Simulation summary

- ZnCdTaN3 [C2/m]: hybrid DFT (HSE06) (remark: doubtful: it includes the strain energy of another functional's geometry) energy of mixing from Cd2TaN3 and Zn2TaN3 in the C2/m structure 10.68 meV/atom